Calculated properties

Q: What does hybrid DFT (HSE06) give for N on C's site near the interface of SiO2 on the polar faces of 4H-SiC (3.9 Å into the 4H-SiC from interface 1, the Si face, (0001), of 4H-SiC against SiO2, at a site bonded to 4 Si) (remark: one site in one model; one charge is only metastable; this method missed its lab check)?
A: The thermodynamic charge-state transition energy (+1/-1) measured from the valence band top of 4H-SiC is 3.18 eV, the energy of the 4H-SiC CBM above the +1/-1 transition level is -0.05 eV, the ε(+1/-1) − E_VBM, a-SiO₂ is 5.31 eV and the (+1/-1) charge transition level below the CBM of amorphous SiO₂ is 2.16 eV.

Task: estimate the HISS result for a vacant Si site near the interface of Al₂O₃ on 4H-SiC(0001) (in 4H-SiC at a depth of 4.0 Å from its C-face (0001̄) interface with Al₂O₃ (no. 2), 4 C in the site's first shell) (remark: one site in one model; a metastable level in HSE06; the defect moves or rebonds away from this site; the same calculation in HSE06 missed its lab check).
Answer: thermodynamic charge-state transition energy (+2/+1) measured from the valence band top of 4H-SiC 1.58 eV